DFT results

We ran DFT-r2SCAN on BaS2Zn [Pnma] and found that its bulk modulus B is 53 GPa.
When Ge4La3Pd7 [Immm] is calculated with DFT-r2SCAN, the bulk modulus B is 100 GPa.